DFT results

low-density non-crystalline InGaZnO₄ (mass density 5.24 g/cm³), O atom (bonded to 1 In, 1 Ga and 1 Zn; 3.06 Å from the defect) at an O vacancy holding one H (charge -1; as H on metal; the missing O was bonded to 2 In and 1 Ga; nearest metals Ga at 1.8 Å, In at 2.2 Å, In at 2.5 Å, Ga at 3.2 Å and In at 3.5 Å)
functional: HSE06 on r²SCAN geometries
remark: such values missed their lab check; a learned potential made the glass; metals trap two of the electrons, and in HSE06 such forms are almost never as stable as charge +1; includes a lasting rearrangement of the glass
¹⁷O NMR quadrupolar coupling parameter C_Q: 5.25 MHz